Simulation summary

When InGaAlP$_3$ (#4) is calculated with r²SCAN, the calculated widest gap near the Fermi level is 1.813 eV and the calculated gap between filled and empty levels is 1.813 eV.
When a (11-20)-oriented MgYRh$_4$Sb$_2$ surface (#166) (slab thickness = 11.1 Å) is calculated with SOGGA (remark: doubtful: it includes the strain energy of another functional's geometry), the surface energy is 1.4 J/m2.
We ran r²SCAN on a (110)-oriented Ni$_8$Cu surface (#139) (slab thickness = 15.6 Å) and found that its net moment is 0.6 μB/atom.
When a (11-20)-oriented CaLaPd$_4$Ge$_2$ surface (#187) (slab thickness = 6.5 Å) is calculated with GGA-PBEsol, the surface energy is 1.1 J/m2.
When a neutral V$_\text{Y}$ center in Y$_2$RuCoSi$_2$ (#115) (24-atom supercell, referenced to the pure elements) is calculated with r2SCAN+rVV10 (remark: doubtful: it includes the strain energy of another functional's geometry), the defect formation energy is 3.6 eV.
When a neutral Co$_\text{Cr}$ center in CrCo$_7$ (#225) (32-atom supercell) is calculated with GGA-PBEsol (remark: doubtful), the mean outward shift of the defect site's first shell of neighbours is -0.001 Å and the largest shift of a host atom is 0.003 Å.
When a Ge$_\text{As}$ center (site 1 of 2) in Al$_7$P$_5$As$_2$ (#160) (site fraction 1/8) is calculated with optB88-vdW (remark: doubtful: the moment doesn't fit the electron count, so bands are partly filled on this k-mesh), the net spin moment of the cell is 0.555 μB and the largest spin moment on one atom is 0.120 μB.
We ran GGA-PBEsol on a Ge$_\text{Sn}$ center in Ag$_5$InSn (#123) (site fraction 1/4) (remark: doubtful: it relaxed to a cell whose proportions differ from the given one's by over 8%) and found that its substitution energy is 0.4 eV.
When CoPdNi2Si4 (Pm) is calculated with r²SCAN, the energy of formation is -0.5 eV/atom.
We ran TM on a neutral V$_\text{Ni}$ center in Mo$_7$Ni (#229) (32-atom supercell) (remark: doubtful: the average over energy may be far from the value at the Fermi level itself, and can even change the other way) and found that its density of states within about 0.4 eV of the Fermi level is 0.864 states/eV per atom.
We ran r2SCAN+SOC on a Nb$_\text{Ti}$ center (8-fold site) in Ti$_5$Ge$_3$ (#193) (site fraction 1/20) and found that its density of states within about 0.4 eV of the Fermi level is 0.670 states/eV per atom.
We ran MGGAC on a neutral Al$_\text{i}$ center in Sr$_4$MoAlO$_8$ (#65) (28-atom supercell) and found that its density of states within about 0.4 eV of the Fermi level is 0.073 states/eV per atom, its spin polarisation near the Fermi level is 100 % and its net spin moment of the cell is 4.988 μB.
We ran LDA on Cu$_2$Ag$_2$Al$_3$ (#1) and found that its density of states within about 0.4 eV of the Fermi level is 0.278 states/eV per atom and its energy of mixing from Ag4Al3 and Cu4Al3 in the R3 structure is 26.01 meV/atom.
When Ir substituting for Ag in chalcopyrite AgGaSe2 (I-42d) (1 in 8) is calculated with r²SCAN, the lattice constant a is 6.006 Å, the lattice constant c is 10.92 Å, the mean distance from the doped site to its 4 nearest neighbours is 2.447 Å and the change in volume per atom is -1.024 %.
We ran r²SCAN on a Sn$_\text{Zr}$ center (site 2 of 4) in Zr$_4$NbC$_2$N$_3$ (#160) (x_Sn = 6.25%) and found that its lattice constant a is 3.263 Å, its lattice constant c is 39.82 Å, its mean distance from the doped site to its 6 nearest neighbours is 2.345 Å and its change in volume per atom is 0.410 %.
We ran MACE-MPA-0 (machine-learned potential) on a neutral C$_\text{i}$ center in Hf$_6$VSb$_2$ (#157) (27-atom supercell, referenced to the pure elements) and found that its defect formation energy is -0.9 eV.